DFT results

crystal & space group & system & expt. & functional & remark & surface energy σ [J/m2] \\
\hline
ZnMnSi2O6(13-1) slab & No. 15 & - & - & r2SCAN+U & - & 1.06 \\
zinc-blende gallium antimonide(110) slab & No. 216 & - & - & r2SCAN+rVV10 & - & 0.69 \\
BaPb2Bi2(110) slab & No. 139 & - & - & r2SCAN+rVV10 & - & 0.41 \\
calcium metatantalate (CaTa2O6) & No. 60 & (311) surface plane & - & r2SCAN meta-GGA & - & 1.08 \\
SnSb2Te4(0001) slab & No. 166 & - & - & r2SCAN meta-GGA & - & 0.04 \\
C11b Hf2Cu(100) slab & - & - & - & r2SCAN meta-GGA & - & 2.25 \\
potassium pentafluoroaluminate (K2AlF5) & No. 123 & (100) surface plane & - & r2SCAN+rVV10 & may be polar & 1.40 \\
CuAlGeTe4 & I-4 & (101) surface & - & r2SCAN meta-GGA & may be polar & 0.41 \\
PtInGe(100) slab & No. 216 & - & - & r2SCAN meta-GGA & - & 1.03 \\
C & Fd-3m & (110) surface & C (diamond, Fd-3m): surface energy 5 J/m² (freshly cleaved, rounded value) & r2SCAN meta-GGA & - & 4.89 \\
SrBiO3 & P21/c & (10-1) surface & - & r2SCAN meta-GGA & - & 0.73 \\
La3AgO(130) slab & No. 63 & - & - & r2SCAN+rVV10 & - & 0.93 \\
TaAl(201) slab & No. 123 & - & - & r2SCAN meta-GGA & - & 2.30 \\
Y3AuO(021) slab & No. 62 & - & - & r2SCAN+rVV10 & - & 1.50 \\
Ba2YCu2CoO7 & Pmmm & (001) surface & - & r2SCAN meta-GGA & - & 0.93 \\
ScZr3O(310) slab & No. 221 & - & - & r2SCAN meta-GGA & - & 1.75 \\
TiMo3(110) slab & No. 71 & - & - & r2SCAN meta-GGA & - & 3.03 \\
Li2Ni3Zn4(10-11) slab & No. 164 & non-spin-polarized & - & r2SCAN meta-GGA & - & 1.26 \\
NaMg4P3(0001) slab & No. 166 & - & - & r2SCAN+rVV10 & - & 0.52 \\
SrHgBr4 & I41/a & (110) surface & - & r2SCAN meta-GGA & - & 0.19 \\
Sc6In2O & Fm-3m & (110) surface & - & r2SCAN meta-GGA & - & 1.33 \\
LiSrIn4(121) slab & No. 71 & - & - & r2SCAN meta-GGA & perhaps lowered by a distortion & 0.62 \\
Li2Ta4O11(11-20) slab & No. 167 & - & - & r2SCAN+rVV10 & - & 1.27 \\
CuIn2Se3I(010) slab & No. 8 & - & - & r2SCAN meta-GGA & - & 0.45 \\
Ba2Sc2O5(211) slab & No. 46 & - & - & r2SCAN meta-GGA & - & 0.95 \\
Ta2Ga3Al3(001) slab & No. 115 & - & - & r2SCAN meta-GGA & - & 1.75 \\
Ru2B3(10-13) slab & No. 194 & - & - & r2SCAN meta-GGA & - & 2.88 \\
Mg2SnGeP4(103) slab & No. 82 & - & - & r2SCAN+rVV10 & - & 0.99 \\
Ba2SrMoO6(11-1) slab & No. 14 & - & - & r2SCAN meta-GGA & - & 0.80 \\
Ta4Nb4Ru & R3 & (41-53) surface & - & r2SCAN+rVV10 & - & 3.13 \\
chalcopyrite silver gallium telluride(102) slab & - & - & - & r2SCAN+rVV10 & - & 0.43 \\
LaZnPO(10-14) slab & No. 166 & - & - & r2SCAN meta-GGA & - & 0.61 \\